Compound	Space group	System	Theory	Result
HfZrTiNi4As3P	Pm, #6	-2% biaxial strain in the (001) plane	GGA-PBEsol	energy relative to the unstrained cell 11.05 meV/atom; mean in-plane stress, positive in tension -5.891 GPa
InGa3P2Sb2	Cmm2, #35	+3% uniaxial strain along [100]	GGA-PBEsol	energy relative to the unstrained cell 5.356 meV/atom; uniaxial stress, positive in tension 2.054 GPa
Cs4Pb4I3Cl9	Pm, #6	+2% biaxial strain in the (100) plane	PET-OMat-S (machine-learned potential)	energy relative to the unstrained cell 1.680 meV/atom; mean in-plane stress, positive in tension 0.329 GPa
SrPdBr6	R-3, #148	-1% uniaxial strain along [1-100]	r²SCAN	energy relative to the unstrained cell 0.216 meV/atom; uniaxial stress, positive in tension -0.153 GPa
Cd5Zn2Se2Te5	R3m	+1.6% uniaxial strain along [0001]	GGA-PBEsol	energy relative to the unstrained cell 1.369 meV/atom; uniaxial stress, positive in tension 0.981 GPa
Sr2Ta2O7	Cmc21	-0.75% uniaxial strain along [010]	r²SCAN	energy relative to the unstrained cell 0.418 meV/atom; uniaxial stress, positive in tension -1.040 GPa
TiSn3S8	P3m1, #156	-1% uniaxial strain along [1-100]	SevenNet-l3i5+D3(BJ) (machine-learned potential)	energy relative to the unstrained cell 0.742 meV/atom; uniaxial stress, positive in tension -1.099 GPa
AlB4N5	I-4m2	-1.5% biaxial strain in the (100) plane, other dimensions held	PET-MAD-S 1.6+D3(BJ) (machine-learned potential)	energy relative to the unstrained cell 8.553 meV/atom; mean in-plane stress, positive in tension -14.18 GPa